Relaxed structures from a DFT study of an O vacancy near the interface of SiO2 on Si(001) (model 3)

They can include metastable forms and reference structures, such as a clean host or a free molecule. Learned potentials proposed many of the starting structures, and made any amorphous part.

A reaction's end (H9NO68Si133), relaxed in r2SCAN:
211
Lattice="10.8886 0 0 0 10.8886 0 0.5359 0.1607 30.0152" pbc="T T T"
O 8.323 2.701 0.24
O 2.815 8.188 0.152
Si 4.391 4.11 0.627
Si 1.659 7.099 0.605
Si 3.934 9.313 0.621
Si 1.289 1.279 0.708
Si 9.137 9.102 0.739
Si 7.247 1.564 0.77
Si 9.44 3.772 0.818
Si 7.454 7.377 0.764
Si 2.816 5.408 1.85
Si 5.578 8.205 1.938
Si 2.83 0.028 1.967
Si 5.669 2.768 2.048
Si 8.326 5.513 1.958
Si 0.089 8.205 1.964
Si 8.296 10.842 2.095
Si 0.048 2.614 2.166
Si 4.229 1.377 3.326
Si 1.489 4.078 3.321
Si 4.223 6.757 3.26
Si 1.457 9.559 3.344
Si 6.984 4.157 3.39
Si 9.715 6.782 3.372
Si 6.841 9.557 3.408
Si 9.634 1.261 3.511
Si 2.852 8.143 4.635
Si 2.855 2.727 4.691
Si 0.161 5.422 4.735
Si 5.56 5.459 4.718
Si 8.278 8.155 4.689
Si 5.53 0.03 4.765
Si 8.291 2.728 4.753
Si 0.144 10.838 4.812
Si 1.503 1.362 6.091
Si 6.917 1.379 6.108
Si 4.211 4.081 6.071
Si 9.68 4.061 6.098
Si 1.521 6.801 6.065
Si 6.929 6.809 6.083
Si 4.174 9.503 6.064
Si 9.631 9.482 6.106
Si 2.862 5.439 7.445
Si 8.295 5.425 7.43
Si 11.017 8.129 7.434
Si 5.556 8.167 7.44
Si 2.836 10.867 7.443
Si 8.286 10.881 7.45
Si 0.137 2.699 7.466
Si 5.561 2.732 7.452
Si 9.651 1.338 8.832
Si 4.2 1.354 8.783
Si 1.507 4.061 8.806
Si 6.94 4.074 8.812
Si 4.216 6.796 8.826
Si 9.667 6.766 8.793
Si 1.468 9.504 8.802
Si 6.912 9.529 8.809
Si 8.285 8.128 10.123
Si 2.869 2.702 10.17
Si 8.281 2.706 10.191
Si 5.591 5.429 10.181
Si 11.025 5.403 10.153
Si 2.831 8.159 10.176
Si 11.011 10.85 10.184
Si 5.546 10.91 10.154
Si 1.517 1.324 11.52
Si 4.242 4.056 11.544
Si 9.672 4.064 11.535
Si 1.489 6.748 11.526
Si 6.96 6.787 11.538
Si 9.617 9.467 11.503
Si 4.191 9.558 11.513
Si 6.874 1.37 11.554
Si 11.047 2.681 12.849
Si 5.576 8.198 12.816
Si 8.204 10.809 12.822
Si 2.905 5.425 12.891
Si 8.323 5.42 12.921
Si 10.944 8.055 12.851
Si 2.855 10.884 12.943
Si 5.557 2.739 13.001
Si 9.596 1.286 14.066
Si 1.442 9.396 14.13
Si 1.545 4.029 14.212
Si 4.281 6.865 14.206
Si 6.975 4.128 14.35
Si 6.872 9.492 14.276
Si 4.209 1.346 14.39
Si 9.634 6.759 14.357
Si 10.886 10.714 15.364
Si 8.366 2.628 15.542
Si 2.824 8.14 15.537
Si 11.089 5.353 15.596
Si 5.785 5.754 15.65
Si 3.02 2.911 15.713
Si 8.202 8.139 15.686
Si 5.566 10.839 15.728
O 1.053 0.829 16.122
Si 10.102 3.606 16.779
Si 4.243 4.543 16.768
Si 7.286 1.074 16.947
Si 1.805 6.503 16.88
Si 9.421 9.694 16.874
Si 4.006 9.548 16.963
Si 0.817 1.98 17.236
O 2.333 2.582 17.224
O 3.048 5.532 17.393
Si 6.824 7.134 17.353
O 8.395 10.854 17.438
H 3.061 10.507 17.603
O 5.072 3.88 18.021
H 9.724 3.978 18.155
O 10.091 8.941 18.167
O 6.828 1.911 18.276
O 1.152 7.114 18.252
O 11.194 1.233 18.572
Si 5.279 8.514 18.625
Si 6.355 3.336 18.849
O 7.565 4.425 18.875
O 9.6 6.404 18.905
Si 10.67 7.636 18.94
Si 8.025 5.989 19.108
O 5.997 9.92 19.204
H 5.055 5.615 19.349
H 3.47 5.873 19.37
N 4.293 5.855 19.972
Si 10.919 1.278 20.16
O 5.823 3.151 20.351
O 11.046 8.128 20.435
O 9.329 1.245 20.53
H 4.182 5.054 20.592
O 0.699 2.65 20.676
O 7.793 6.267 20.701
Si 5.631 10.429 20.71
O 4.625 0.817 20.76
O 0.678 10.799 20.758
Si 4.59 7.611 20.891
O 3.282 3.054 21.025
Si 4.721 2.354 21.229
O 1.647 5.057 21.373
O 4.908 9.188 21.436
Si 10.895 9.45 21.364
O 7.004 10.976 21.367
O 3.042 7.415 21.485
O 9.302 9.72 21.547
Si 8.572 0.278 21.609
Si 1.792 3.43 21.567
O 5.624 6.833 21.924
Si 7.057 6.162 22.153
Si 2.361 6.201 22.302
O 6.959 4.605 22.634
O 5.23 2.542 22.752
O 0.692 9.204 22.793
O 8.764 0.926 23.071
O 1.518 2.932 23.072
O 3.511 5.353 23.087
O 7.835 6.973 23.325
O 1.353 6.756 23.425
Si 6.211 3.528 23.592
H 1.95 3.359 23.821
Si 0.682 8.118 23.979
O 7.23 2.587 24.421
O 10.077 7.758 24.41
Si 8.09 1.214 24.502
Si 3.919 5.156 24.632
O 5.319 4.36 24.659
Si 8.608 7.226 24.722
O 7.164 10.827 24.93
O 1.457 8.714 25.244
O 2.721 4.245 25.266
O 4.046 6.582 25.359
O 9.312 1.441 25.538
O 8.695 5.814 25.531
O 7.925 8.371 25.653
O 5.417 8.85 25.74
Si 6.868 9.569 25.919
H 2.903 10.654 25.976
O 0.756 2.704 26.146
Si 4.543 7.672 26.448
Si 2.185 9.475 26.467
Si 10.159 2.243 26.647
Si 2.037 3.588 26.581
O 9.359 3.615 26.996
Si 8.969 5.193 27.002
O 3.248 8.4 27.098
O 3.137 2.643 27.288
O 5.313 4.16 27.418
O 6.931 10.184 27.426
O 5.416 6.846 27.548
O 1.639 4.794 27.572
O 1.086 9.956 27.559
O 5.373 1.448 27.737
O 10.19 6.036 27.689
O 10.367 1.202 27.881
O 7.616 5.366 27.862
Si 4.575 2.829 27.997
Si 6.03 5.453 28.111
Si 6.148 0.23 28.489
Si 0.583 5.527 28.548
Si 11.018 10.769 28.577
O 9.903 9.749 29.178
O 1.379 6.721 29.292
H 7.7 7.307 29.346
O 5.09 10.19 29.295
O 7.208 0.922 29.485
O 4.4 3.121 29.584
O 10.914 4.438 29.598
H 2.347 2.366 29.715
O 5.758 5.36 29.715
O 0.948 0.325 29.896

A reaction's end (H9NO68Si133), relaxed in r2SCAN:
211
Lattice="10.8886 0 0 0 10.8886 0 0.5359 0.1607 30.0152" pbc="T T T"
O 2.824 8.19 0.136
O 8.33 2.707 0.232
Si 4.396 4.11 0.615
Si 1.664 7.104 0.592
Si 3.948 9.31 0.609
Si 1.303 1.281 0.701
Si 9.151 9.108 0.734
Si 7.255 1.566 0.757
Si 9.447 3.779 0.81
Si 7.465 7.383 0.764
Si 2.821 5.41 1.841
Si 5.587 8.207 1.939
Si 2.847 0.031 1.958
Si 5.68 2.774 2.039
Si 8.337 5.519 1.959
Si 0.101 8.21 1.962
Si 8.304 10.848 2.088
Si 0.055 2.617 2.157
Si 4.239 1.384 3.323
Si 1.495 4.083 3.318
Si 4.229 6.758 3.258
Si 1.47 9.567 3.341
Si 6.992 4.162 3.389
Si 9.726 6.79 3.374
Si 6.85 9.564 3.407
Si 9.64 1.268 3.508
Si 2.862 8.149 4.635
Si 2.865 2.734 4.692
Si 0.171 5.429 4.737
Si 5.567 5.464 4.721
Si 8.288 8.164 4.692
Si 5.542 0.038 4.766
Si 8.3 2.735 4.755
Si 0.154 10.846 4.811
Si 1.512 1.37 6.095
Si 6.927 1.388 6.113
Si 4.219 4.089 6.08
Si 9.688 4.07 6.102
Si 1.53 6.81 6.07
Si 6.938 6.817 6.087
Si 4.185 9.511 6.066
Si 9.642 9.493 6.112
Si 8.305 5.434 7.437
Si 0.139 8.139 7.443
Si 5.566 8.177 7.448
Si 2.847 10.875 7.446
Si 0.146 2.709 7.473
Si 5.572 2.74 7.462
Si 2.871 5.45 7.456
Si 8.296 10.893 7.459
Si 4.209 1.361 8.793
Si 9.66 1.352 8.844
Si 1.514 4.073 8.818
Si 6.952 4.084 8.825
Si 4.226 6.809 8.84
Si 9.677 6.776 8.802
Si 1.481 9.516 8.812
Si 6.92 9.541 8.819
Si 8.295 8.14 10.131
Si 2.878 2.713 10.179
Si 8.294 2.721 10.212
Si 5.601 5.439 10.194
Si 11.032 5.415 10.172
Si 2.841 8.173 10.195
Si 5.553 10.919 10.17
Si 11.025 10.866 10.194
Si 1.524 1.346 11.538
Si 1.501 6.758 11.546
Si 6.971 6.802 11.549
Si 9.635 9.477 11.508
Si 4.197 9.574 11.541
Si 6.882 1.382 11.568
Si 4.25 4.064 11.557
Si 9.682 4.082 11.568
Si 5.584 8.203 12.833
Si 8.225 10.821 12.822
Si 11.068 2.705 12.885
Si 2.915 5.428 12.912
Si 8.327 5.445 12.95
Si 10.954 8.07 12.869
Si 5.565 2.752 13.021
Si 2.858 10.914 12.97
Si 9.606 1.299 14.077
Si 1.444 9.419 14.15
Si 4.297 6.857 14.224
Si 1.568 4.051 14.269
Si 6.901 9.498 14.27
Si 4.208 1.381 14.427
Si 6.97 4.151 14.374
Si 9.647 6.784 14.388
Si 10.882 10.731 15.394
Si 8.377 2.655 15.542
Si 2.835 8.143 15.529
Si 11.103 5.386 15.643
Si 5.775 5.75 15.706
Si 8.209 8.162 15.716
Si 5.603 10.852 15.701
Si 3.051 2.958 15.802
O 1.054 0.857 16.131
Si 10.101 3.626 16.802
Si 7.265 1.133 16.939
Si 4.221 4.621 16.91
Si 1.804 6.567 16.933
Si 4.06 9.543 16.921
Si 9.388 9.747 16.909
Si 0.81 1.991 17.259
O 2.329 2.583 17.286
Si 6.847 7.131 17.385
H 3.108 10.561 17.443
O 3.029 5.617 17.484
O 8.368 10.918 17.462
O 6.728 1.989 18.22
O 5.012 4.026 18.206
H 9.694 3.974 18.176
O 10.005 9.001 18.235
O 1.127 7.265 18.255
O 11.189 1.204 18.582
Si 5.271 8.495 18.638
Si 6.306 3.381 18.922
O 9.614 6.41 18.884
O 7.561 4.419 18.964
Si 10.619 7.685 18.957
Si 8.044 5.979 19.146
O 5.99 9.874 19.287
H 2.265 8.94 19.497
H 2.799 10.484 19.452
N 2.936 9.585 19.894
Si 10.848 1.307 20.154
O 5.83 3.042 20.413
O 9.256 1.276 20.491
O 10.981 8.167 20.467
O 0.626 2.674 20.662
O 7.936 6.261 20.759
Si 5.644 10.418 20.783
O 0.569 10.851 20.834
O 4.572 0.744 20.875
Si 4.688 7.713 20.884
H 2.684 9.716 20.866
O 3.229 2.944 21.018
O 3.163 7.232 21.248
Si 4.682 2.313 21.278
O 1.644 5.014 21.332
O 6.974 0.187 21.403
Si 10.801 9.48 21.407
Si 1.765 3.397 21.545
Si 8.541 0.341 21.62
O 5.583 6.572 21.637
O 5.13 9.123 21.627
O 9.215 9.751 21.585
Si 7.041 6.069 22.103
Si 2.442 6.13 22.192
O 6.983 4.523 22.61
O 5.166 2.532 22.809
O 0.648 9.231 22.816
O 8.789 0.999 23.068
O 1.469 2.922 23.057
O 3.544 5.305 23.052
O 1.479 6.817 23.285
O 7.605 6.946 23.355
Si 6.197 3.503 23.603
H 1.933 3.329 23.797
Si 0.638 8.039 23.908
O 10.02 7.552 24.14
Si 8.105 1.226 24.507
O 7.206 2.57 24.453
Si 3.929 5.153 24.605
O 5.345 4.388 24.661
Si 8.551 7.174 24.653
O 7.202 10.812 24.902
O 2.734 4.253 25.257
O 4.047 6.602 25.293
O 1.261 8.553 25.293
O 9.323 1.443 25.547
O 8.66 5.793 25.51
O 8.01 8.384 25.603
O 5.475 8.823 25.713
H 2.746 10.557 25.731
Si 6.919 9.555 25.895
O 0.761 2.721 26.144
Si 4.549 7.672 26.399
Si 2.099 9.413 26.383
Si 2.049 3.598 26.575
Si 10.169 2.253 26.651
O 9.354 3.618 26.996
Si 8.961 5.196 26.987
O 3.243 8.42 27.005
O 3.146 2.645 27.278
O 5.333 4.142 27.407
O 6.961 10.178 27.401
O 5.386 6.829 27.515
O 1.094 9.966 27.528
O 1.653 4.804 27.567
O 5.376 1.429 27.723
O 10.195 6.038 27.653
O 10.385 1.212 27.884
O 7.614 5.387 27.855
Si 4.588 2.816 27.987
Si 6.024 5.451 28.094
Si 6.17 0.218 28.47
Si 0.584 5.538 28.53
Si 11.038 10.771 28.564
O 9.924 9.752 29.172
O 1.375 6.735 29.277
H 7.707 7.311 29.346
O 5.123 10.168 29.281
O 7.223 0.925 29.466
O 4.419 3.11 29.574
O 10.908 4.454 29.582
H 2.356 2.38 29.716
O 5.747 5.367 29.697
O 0.984 0.32 29.875

A reaction's end (H9NO68Si133), relaxed in r2SCAN:
211
Lattice="10.8886 0 0 0 10.8886 0 0.5359 0.1607 30.0152" pbc="T T T"
O 8.326 2.7 0.237
O 2.819 8.19 0.154
Si 4.416 4.081 0.641
Si 1.672 7.091 0.604
Si 3.942 9.31 0.62
Si 1.294 1.279 0.708
Si 9.155 9.082 0.734
Si 7.262 1.552 0.767
Si 9.44 3.761 0.84
Si 7.455 7.371 0.751
Si 2.827 5.397 1.838
Si 5.583 8.204 1.932
Si 2.841 0.037 1.959
Si 8.325 5.516 1.955
Si 0.099 8.198 1.963
Si 5.691 2.759 2.061
Si 8.312 10.834 2.084
Si 0.042 2.597 2.178
Si 4.218 6.762 3.248
Si 4.226 1.391 3.322
Si 1.482 4.085 3.307
Si 1.454 9.576 3.331
Si 6.984 4.171 3.392
Si 9.708 6.793 3.367
Si 6.839 9.569 3.393
Si 9.622 1.261 3.519
Si 2.846 8.16 4.616
Si 5.529 0.047 4.748
Si 2.85 2.747 4.68
Si 8.287 2.745 4.749
Si 0.156 5.437 4.72
Si 5.552 5.477 4.71
Si 8.272 8.175 4.677
Si 0.141 10.849 4.808
Si 1.505 6.83 6.044
Si 4.16 9.534 6.038
Si 1.49 1.392 6.076
Si 6.9 1.409 6.093
Si 4.194 4.112 6.062
Si 9.669 4.09 6.083
Si 6.914 6.84 6.067
Si 9.616 9.508 6.098
Si 11.012 2.736 7.447
Si 5.545 2.766 7.436
Si 2.843 5.48 7.427
Si 8.282 5.46 7.407
Si 5.538 8.21 7.413
Si 11.002 8.158 7.417
Si 2.825 10.901 7.417
Si 8.268 10.919 7.432
Si 4.175 1.397 8.76
Si 9.626 1.389 8.806
Si 1.479 4.112 8.785
Si 6.919 4.122 8.787
Si 9.642 6.807 8.774
Si 4.188 6.858 8.796
Si 1.449 9.548 8.772
Si 6.881 9.579 8.783
Si 5.515 0.071 10.133
Si 2.846 2.76 10.137
Si 5.569 5.5 10.132
Si 10.994 5.451 10.139
Si 8.255 8.182 10.086
Si 10.992 10.904 10.141
Si 8.262 2.764 10.168
Si 2.802 8.214 10.158
Si 9.589 9.531 11.448
Si 1.48 1.392 11.476
Si 6.839 1.439 11.516
Si 9.637 4.125 11.531
Si 4.208 4.15 11.483
Si 1.447 6.811 11.505
Si 6.926 6.853 11.501
Si 4.15 9.622 11.5
Si 11.021 2.736 12.829
Si 10.886 8.125 12.813
Si 5.54 8.253 12.787
Si 8.187 10.879 12.76
Si 2.806 0.085 12.91
Si 5.532 2.86 12.924
Si 2.866 5.487 12.86
Si 8.278 5.502 12.901
Si 9.554 1.349 14.034
Si 1.363 9.488 14.078
Si 1.515 4.092 14.193
Si 4.237 6.922 14.177
Si 6.864 9.563 14.2
Si 4.158 1.52 14.288
Si 6.927 4.216 14.328
Si 9.578 6.848 14.342
Si 2.759 8.232 15.448
Si 10.817 10.785 15.363
Si 5.595 0.161 15.508
Si 8.359 2.736 15.494
Si 11.044 5.422 15.547
Si 2.997 3.028 15.733
Si 5.703 5.797 15.657
Si 8.143 8.232 15.688
O 0.987 0.939 16.06
Si 3.962 9.844 16.613
Si 10.071 3.693 16.785
Si 1.719 6.619 16.822
Si 7.228 1.231 16.873
Si 4.152 4.673 16.873
Si 9.328 9.804 16.902
Si 0.779 2.038 17.231
O 2.296 2.633 17.219
Si 6.736 7.19 17.33
O 2.957 5.696 17.416
H 3.053 10.753 17.366
O 8.288 10.98 17.413
O 6.659 2.079 18.14
H 9.622 4.092 18.131
O 0.967 7.246 18.126
O 4.901 4.074 18.192
Si 5.157 8.763 18.195
O 9.919 9.058 18.244
O 11.211 1.213 18.543
Si 6.217 3.443 18.89
O 7.445 4.514 18.921
O 9.433 6.495 18.908
H 3.494 7.22 18.924
Si 10.522 7.703 18.918
O 5.881 9.906 19.129
Si 7.865 6.077 19.198
N 3.908 8.077 19.289
H 3.135 8.732 19.411
H 5.382 6.567 20.045
Si 10.956 1.175 20.136
O 5.809 3.044 20.383
O 11.022 8.082 20.407
O 9.37 1.115 20.49
O 0.707 2.518 20.724
Si 5.685 10.312 20.698
O 0.736 10.691 20.705
O 7.712 6.316 20.805
O 4.681 0.677 20.902
O 3.278 2.849 21.116
Si 4.72 7.423 21.079
Si 4.752 2.249 21.308
O 7.1 10.815 21.257
O 5.125 8.993 21.424
Si 10.96 9.371 21.386
O 1.609 4.861 21.489
O 3.168 7.062 21.49
Si 8.626 0.2 21.612
Si 1.803 3.245 21.652
O 9.398 9.669 21.688
Si 7.073 6.103 22.302
O 5.588 6.702 22.33
Si 2.417 5.955 22.373
O 7.086 4.519 22.713
O 5.315 2.471 22.811
O 0.846 9.069 22.754
O 8.727 0.94 23.034
O 1.518 2.713 23.149
O 3.525 5.084 23.163
O 7.954 6.93 23.383
O 1.467 6.644 23.481
Si 6.29 3.461 23.653
H 1.978 3.123 23.889
Si 0.804 8.026 23.986
O 10.197 7.708 24.447
Si 8.14 1.155 24.516
O 7.275 2.518 24.521
O 5.416 4.304 24.726
Si 3.989 5.043 24.697
Si 8.724 7.18 24.772
O 7.249 10.741 24.933
O 1.576 8.684 25.224
O 2.818 4.139 25.373
O 4.082 6.509 25.357
O 9.4 1.364 25.509
O 8.78 5.756 25.559
O 8.044 8.321 25.715
O 5.512 8.759 25.717
Si 6.949 9.495 25.935
H 2.977 10.632 26.01
O 0.805 2.645 26.174
Si 4.607 7.604 26.428
Si 2.267 9.436 26.472
Si 10.205 2.175 26.643
Si 2.077 3.512 26.656
O 9.396 3.538 27.004
Si 9.008 5.116 27.023
O 3.335 8.361 27.092
O 3.138 2.545 27.392
O 5.301 4.109 27.444
O 6.967 10.131 27.436
O 5.472 6.785 27.538
O 1.67 4.731 27.627
O 1.147 9.895 27.557
O 5.419 1.408 27.73
O 10.212 5.971 27.723
O 10.398 1.133 27.875
O 7.642 5.272 27.867
Si 4.6 2.765 28.036
Si 6.058 5.39 28.116
Si 6.184 0.19 28.487
Si 0.614 5.489 28.579
Si 11.074 10.714 28.568
O 9.955 9.702 29.174
O 1.397 6.71 29.29
H 7.7 7.297 29.334
O 5.111 10.168 29.293
O 7.234 0.892 29.489
O 4.457 3.051 29.627
H 2.334 2.405 29.743
O 10.952 4.421 29.65
O 5.782 5.322 29.72
O 1.003 0.301 29.878

A reaction's end (H9NO68Si133), relaxed in r2SCAN:
211
Lattice="10.8886 0 0 0 10.8886 0 0.5359 0.1607 30.0152" pbc="T T T"
O 2.815 8.183 0.148
O 8.323 2.695 0.237
Si 4.39 4.104 0.622
Si 1.658 7.093 0.601
Si 3.933 9.307 0.617
Si 1.287 1.273 0.704
Si 9.137 9.096 0.734
Si 7.247 1.558 0.766
Si 9.44 3.767 0.815
Si 7.453 7.371 0.759
Si 2.816 5.403 1.846
Si 5.578 8.2 1.934
Si 2.83 0.022 1.963
Si 5.668 2.763 2.043
Si 8.325 5.508 1.954
Si 0.088 8.199 1.959
Si 8.296 10.836 2.09
Si 0.047 2.61 2.163
Si 4.227 1.372 3.322
Si 1.488 4.074 3.317
Si 4.222 6.752 3.256
Si 1.456 9.554 3.34
Si 6.983 4.152 3.386
Si 9.714 6.777 3.368
Si 6.84 9.553 3.404
Si 9.633 1.256 3.507
Si 2.851 8.138 4.631
Si 2.854 2.722 4.687
Si 8.29 2.723 4.749
Si 0.159 5.418 4.731
Si 5.558 5.454 4.714
Si 8.277 8.15 4.685
Si 5.529 0.025 4.761
Si 0.143 10.833 4.808
Si 1.502 1.357 6.087
Si 6.915 1.375 6.104
Si 4.21 4.077 6.068
Si 9.678 4.057 6.094
Si 1.519 6.796 6.061
Si 6.928 6.805 6.079
Si 4.172 9.499 6.06
Si 9.63 9.477 6.103
Si 5.559 2.727 7.449
Si 2.86 5.434 7.441
Si 8.293 5.42 7.426
Si 11.015 8.124 7.43
Si 5.554 8.163 7.436
Si 2.834 10.863 7.439
Si 8.284 10.876 7.446
Si 0.135 2.694 7.462
Si 4.198 1.349 8.78
Si 9.649 1.334 8.828
Si 1.505 4.057 8.802
Si 6.938 4.07 8.809
Si 4.214 6.792 8.822
Si 9.665 6.762 8.789
Si 1.466 9.5 8.798
Si 6.91 9.525 8.805
Si 11.022 5.399 10.15
Si 8.283 8.124 10.119
Si 2.866 2.698 10.166
Si 8.279 2.701 10.187
Si 5.589 5.425 10.177
Si 2.829 8.155 10.172
Si 11.008 10.846 10.18
Si 5.544 10.905 10.15
Si 1.514 1.32 11.516
Si 4.239 4.052 11.54
Si 9.67 4.06 11.532
Si 1.487 6.744 11.522
Si 6.958 6.783 11.534
Si 9.615 9.463 11.5
Si 4.189 9.553 11.51
Si 6.872 1.365 11.55
Si 11.044 2.676 12.846
Si 10.941 8.051 12.847
Si 5.574 8.194 12.813
Si 8.202 10.804 12.819
Si 2.902 5.421 12.888
Si 8.32 5.415 12.917
Si 2.852 10.88 12.939
Si 5.555 2.735 12.997
Si 9.593 1.281 14.063
Si 1.44 9.392 14.126
Si 1.543 4.025 14.209
Si 4.279 6.86 14.202
Si 6.972 4.124 14.347
Si 6.87 9.487 14.273
Si 4.207 1.341 14.386
Si 9.633 6.755 14.353
Si 10.884 10.71 15.361
Si 8.363 2.623 15.539
Si 2.821 8.135 15.533
Si 11.086 5.348 15.593
Si 5.783 5.749 15.647
Si 3.018 2.907 15.709
Si 8.201 8.135 15.682
Si 5.564 10.835 15.725
O 1.051 0.826 16.117
Si 10.099 3.601 16.776
Si 4.241 4.538 16.765
Si 7.284 1.07 16.944
Si 1.802 6.499 16.877
Si 9.419 9.689 16.872
Si 4.003 9.543 16.959
Si 0.815 1.975 17.233
O 2.331 2.577 17.221
Si 6.823 7.13 17.349
O 3.046 5.527 17.389
O 8.393 10.849 17.435
H 3.058 10.502 17.6
O 5.069 3.873 18.017
H 9.719 3.974 18.151
O 1.149 7.109 18.248
O 10.087 8.936 18.166
O 6.827 1.905 18.274
O 11.193 1.227 18.569
Si 5.277 8.51 18.62
Si 6.352 3.331 18.846
O 7.562 4.42 18.872
O 9.599 6.399 18.904
Si 10.668 7.63 18.938
Si 8.023 5.984 19.105
O 5.996 9.914 19.2
H 3.489 5.872 19.341
H 5.075 5.61 19.362
N 4.297 5.849 19.964
Si 10.916 1.27 20.156
O 5.821 3.147 20.348
O 11.045 8.123 20.433
O 9.327 1.233 20.524
H 4.167 5.046 20.578
O 0.693 2.643 20.674
O 7.789 6.263 20.698
Si 5.63 10.421 20.707
O 4.628 0.811 20.758
O 0.679 10.793 20.754
Si 4.586 7.603 20.886
O 3.279 3.045 21.017
Si 4.719 2.349 21.226
O 1.645 5.049 21.37
O 4.902 9.181 21.43
Si 10.899 9.444 21.364
O 7.004 10.96 21.368
O 3.038 7.406 21.477
Si 8.572 0.269 21.608
Si 1.789 3.422 21.563
O 9.306 9.713 21.552
O 5.62 6.827 21.92
Si 7.052 6.157 22.15
Si 2.359 6.192 22.297
O 6.957 4.598 22.629
O 5.225 2.538 22.75
O 0.702 9.197 22.79
O 8.762 0.925 23.067
O 1.519 2.923 23.068
O 3.511 5.345 23.081
O 7.826 6.967 23.324
O 1.354 6.748 23.423
Si 6.208 3.523 23.588
H 1.953 3.35 23.816
Si 0.681 8.109 23.974
O 7.227 2.582 24.417
O 10.073 7.752 24.392
Si 8.089 1.21 24.499
Si 3.918 5.151 24.627
O 5.318 4.357 24.656
Si 8.606 7.22 24.716
O 7.164 10.821 24.925
O 1.448 8.7 25.248
O 2.721 4.241 25.262
O 4.045 6.579 25.352
O 9.31 1.435 25.535
O 8.697 5.809 25.527
O 7.928 8.366 25.65
O 5.419 8.844 25.735
Si 6.869 9.563 25.915
H 2.897 10.645 25.962
O 0.756 2.697 26.141
Si 4.543 7.666 26.442
Si 2.183 9.467 26.463
Si 10.16 2.237 26.642
Si 2.037 3.582 26.576
O 9.36 3.61 26.992
Si 8.969 5.188 26.997
O 3.249 8.395 27.093
O 3.137 2.636 27.282
O 5.313 4.153 27.413
O 6.932 10.178 27.422
O 5.416 6.839 27.542
O 1.639 4.787 27.568
O 1.089 9.953 27.558
O 5.372 1.442 27.733
O 10.19 6.031 27.685
O 10.367 1.197 27.877
O 7.616 5.36 27.857
Si 4.574 2.823 27.992
Si 6.03 5.446 28.107
Si 6.148 0.224 28.485
Si 0.583 5.521 28.544
Si 11.018 10.764 28.573
O 9.902 9.742 29.173
O 1.379 6.715 29.287
H 7.699 7.302 29.341
O 5.091 10.183 29.292
O 7.208 0.917 29.481
O 4.399 3.115 29.579
O 10.914 4.433 29.594
H 2.346 2.358 29.71
O 5.757 5.354 29.71
O 0.944 0.32 29.895
